An In atom (bonded to 6 O; 4.00 Å from the defect) at an O vacancy (charge +2; the missing O was bonded to 1 In and 3 Zn; nearest metals Zn at 1.9 Å, Zn at 2.1 Å, In at 2.2 Å, Zn at 2.5 Å and Zn at 3.6 Å) in amorphous InGaZnO_x (In/Ga/Zn molar ratio 1/1/4) was studied in r²SCAN (remark: such values missed their lab check, which had only other elements; a learned potential made the glass), where its quadrupole coupling C_Q of ¹¹⁵In equals -129 MHz and its field-gradient asymmetry η equals 0.76.
Within HSE06 on r2SCAN geometries, an In atom (bonded to 5 O; 3.46 Å from the defect) at interstitial H (charge -1; as H on metal; nearest metals Ga at 1.5 Å, In at 2.3 Å, In at 2.9 Å, In at 3.1 Å and In at 3.3 Å) in amorphous InGaZnO_x (In/Ga/Zn molar ratio 2/1/1) (remark: such values missed their lab check, which had only other elements; a learned potential made the glass; usually not the lowest form at this charge; includes a lasting rearrangement of the glass) is found to have a quadrupole coupling C_Q of ¹¹⁵In of -326 MHz.
Within LAK on r2SCAN geometries, an In atom (bonded to 5 O; 2.65 Å from the defect) at interstitial H (charge +1; as a hydroxyl; nearest metals In at 2.6 Å, In at 2.7 Å, In at 2.7 Å, Zn at 2.9 Å and Ga at 3.0 Å) in amorphous InGaZnO_x (In/Ga/Zn molar ratio 3/1/2) (remark: such values missed their lab check, which had only other elements; a learned potential made the glass; the structure isn't a minimum in HSE06) is found to have a quadrupole coupling C_Q of ¹¹⁵In of 184 MHz.
An In atom (bonded to 5 O; 3.90 Å from the defect) at interstitial H (charge -1; as H on metal; nearest metals Zn at 1.6 Å, Zn at 1.8 Å, In at 2.7 Å, Zn at 3.2 Å and Zn at 3.6 Å) in amorphous phase of InGaZnO₄ (270 K/ps quench) was studied in HSE06 on r2SCAN geometries (remark: such values missed their lab check, which had only other elements; a learned potential made the glass; the structure isn't a minimum in HSE06; usually not the lowest form at this charge), where its quadrupole coupling C_Q of ¹¹⁵In equals -249 MHz.
Within HSE06 on r2SCAN geometries, an In atom (neighbours O at 2.12, 2.16, 2.16 and 2.22 Å; H at 1.79 Å; nearest metal In at 3.23 Å; 1.79 Å from the defect) at an O vacancy holding one H (charge -1; as H on metal; the missing O was bonded to 2 In, 1 Ga and 1 Zn; nearest metals Ga at 2.1 Å, In at 2.1 Å, Zn at 2.4 Å, In at 2.5 Å and In at 3.6 Å) in amorphous InGaZnO_x (In/Ga/Zn molar ratio 3/2/1) (remark: such values missed their lab check, which had only other elements; a learned potential made the glass; metals trap two of the electrons, and in HSE06 such forms are almost never as stable as charge +1; includes a lasting rearrangement of the glass) is found to have a quadrupole coupling C_Q of ¹¹⁵In of 394 MHz and a field-gradient asymmetry η of 0.52.
An In atom (bonded to 5 O; 3.64 Å from the defect) at interstitial H (charge -1; as H on metal; nearest metals In at 1.8 Å, Ga at 2.3 Å, Ga at 2.7 Å, Zn at 2.8 Å and Zn at 3.0 Å) in amorphous InGaZnO_x (In/Ga/Zn molar ratio 4/2/3) was studied in r²SCAN (remark: such values missed their lab check, which had only other elements; a learned potential made the glass; usually not the lowest form at this charge), where its quadrupole coupling C_Q of ¹¹⁵In equals 351 MHz and its field-gradient asymmetry η equals 0.84.
An In atom (neighbours O at 2.01, 2.11, 2.14, 2.16, 2.29 and 2.45 Å; nearest metal Ga at 3.10 Å; 2.45 Å from the defect) at an O vacancy (charge +2; the missing O was bonded to 1 In and 2 Ga; nearest metals Ga at 1.9 Å, In at 2.5 Å, Ga at 2.7 Å, In at 3.4 Å and Ga at 3.5 Å) in amorphous In-Ga oxide (In:Ga = 1:1) was studied in HSE06 on r2SCAN geometries (remark: such values missed their lab check, which had only other elements; a learned potential made the glass; includes a lasting rearrangement of the glass; the sign means little, as η is near 1), where its quadrupole coupling C_Q of ¹¹⁵In equals -302 MHz and its field-gradient asymmetry η equals 0.99.
Within HSE06 on r2SCAN geometries, an In atom (bonded to 6 O; 3.53 Å from the defect) at an O vacancy holding two H (charge +2; as one H on metal and a hydroxyl; the missing O was bonded to 4 In; nearest metals In at 2.1 Å, In at 2.2 Å, In at 2.3 Å, In at 2.6 Å and In at 3.6 Å) in amorphous indium-gallium oxide (2:1 In:Ga) (remark: such values missed their lab check, which had only other elements; a learned potential made the glass) is found to have a quadrupole coupling C_Q of ¹¹⁵In of -135 MHz.
Within r²SCAN, an In atom (bonded to 5 O; 3.07 Å from the defect) at an O vacancy holding one H (charge +1; as H on metal; the missing O was bonded to 3 In and 1 Ga; nearest metals In at 2.2 Å, In at 2.2 Å, In at 2.3 Å, Ga at 2.4 Å and In at 3.1 Å) in amorphous In-Ga-Zn oxide (In:Ga:Zn = 4:1:1) (remark: such values missed their lab check, which had only other elements; a learned potential made the glass) is found to have a quadrupole coupling C_Q of ¹¹⁵In of -79 MHz and a field-gradient asymmetry η of 0.26.
An In atom (bonded to 6 O; 3.65 Å from the defect) at interstitial H (charge -1; as a hydroxyl; nearest metals In at 2.6 Å, In at 2.6 Å, Zn at 2.7 Å, Zn at 2.8 Å and Zn at 3.0 Å) in amorphous In-Ga-Zn oxide (In:Ga:Zn = 2:1:2) was studied in LAK on r2SCAN geometries (remark: such values missed their lab check, which had only other elements; a learned potential made the glass; it may ionize in a larger cell; metals trap two of the electrons, and in HSE06 such forms are almost never as stable as charge +1; includes a lasting rearrangement of the glass; the sign means little, as η is near 1), where its quadrupole coupling C_Q of ¹¹⁵In equals -179 MHz.
An In atom (bonded to 5 O; to 6 O without the defect; 2.42 Å from the defect) at an O vacancy (charge 0; the missing O was bonded to 1 In, 1 Ga and 1 Zn; nearest metals Ga at 1.4 Å, Zn at 1.6 Å, In at 2.4 Å, Ga at 3.1 Å and In at 3.4 Å) in amorphous In-Ga-Zn oxide (In:Ga:Zn = 1:3:2) was studied in r²SCAN (remark: such values missed their lab check, which had only other elements; a learned potential made the glass), where its quadrupole coupling C_Q of ¹¹⁵In equals -252 MHz and its field-gradient asymmetry η equals 0.81.
Within LAK on r2SCAN geometries, an In atom (bonded to 6 O; 2.88 Å from the defect) at interstitial H (charge +1; as a hydroxyl; nearest metals In at 2.7 Å, In at 2.7 Å, In at 2.8 Å, In at 2.8 Å and In at 2.9 Å) in amorphous InGaZnO_x (In/Ga/Zn molar ratio 10/1/1) (remark: such values missed their lab check, which had only other elements; a learned potential made the glass) is found to have a quadrupole coupling C_Q of ¹¹⁵In of -280 MHz.
An In atom (bonded to 5 O at 2.09 to 2.19 Å) in amorphous InGaZnO_x (In/Ga/Zn molar ratio 5/1/3) (undefected host, quenched structure no. 3) was studied in r²SCAN (remark: such values missed their lab check, which had only other elements; a learned potential made the glass; the sign means little, as η is near 1), where its quadrupole coupling C_Q of ¹¹⁵In equals 233 MHz and its field-gradient asymmetry η equals 0.97.
Within LAK on r2SCAN geometries, an In atom (neighbours O at 2.12, 2.15, 2.30, 2.33, 2.39 and 2.54 Å; H at 1.84 Å; nearest metal In at 3.14 Å; 1.84 Å from the defect) at an O vacancy holding two H (charge 0; as two H on metals; the missing O was bonded to 4 In; nearest metals In at 2.0 Å, In at 2.2 Å, In at 2.3 Å, In at 2.6 Å and In at 3.7 Å) in a-In₂O₃ (remark: such values missed their lab check, which had only other elements; a learned potential made the glass) is found to have a quadrupole coupling C_Q of ¹¹⁵In of 228 MHz and a field-gradient asymmetry η of 0.86.
An In atom (bonded to 6 O; 3.52 Å from the defect) at an O vacancy holding two H (charge 0; as two H on metals; the missing O was bonded to 4 In; nearest metals In at 2.1 Å, In at 2.2 Å, In at 2.7 Å, In at 3.0 Å and In at 3.5 Å) in amorphous indium-zinc oxide (2:1 In:Zn) was studied in r²SCAN (remark: such values missed their lab check, which had only other elements; a learned potential made the glass; the structure isn't a minimum in HSE06), where its quadrupole coupling C_Q of ¹¹⁵In equals -230 MHz and its field-gradient asymmetry η equals 0.88.
An In atom (with a share of the trapped electrons; neighbours O at 2.14, 2.24, 2.37, 2.41 and 2.47 Å; nearest metal In at 2.72 Å; 2.52 Å from the defect) at an O vacancy holding one H (charge -1; as H on metal; the missing O was bonded to 2 In and 2 Ga; nearest metals Ga at 1.9 Å, Ga at 2.4 Å, In at 2.5 Å, In at 2.6 Å and In at 2.7 Å) in amorphous indium-gallium oxide (1:2 In:Ga) was studied in LAK on r2SCAN geometries (remark: such values missed their lab check, which had only other elements; a learned potential made the glass; metals trap two of the electrons, and in HSE06 such forms are almost never as stable as charge +1), where its quadrupole coupling C_Q of ¹¹⁵In equals -315 MHz and its field-gradient asymmetry η equals 0.67.